Computed values

crystal  symmetry  method  remark  E_form [eV/atom]
ordered Mg0.2Cd0.8S0.2Se0.8  Imm2  PET-MAD-S 1.6+D3(BJ) (machine-learned potential)  -  -0.9
HfSi2C3  P3m1  LDA  doubtful: it includes the strain energy of another functional's geometry  -0.1